baddeleyite (O2Zr), fluorine-nitrogen pair (F_i–N_O) / DFT (r2SCAN) (remark: N_O–F_i can rearrange into a lower defect; F_i can rearrange into a lower defect) / binding energy E_b for (N_O–F_i)^{2-} formed from N_O^{-} + F_i^{-} (positive if bound): -0.10 eV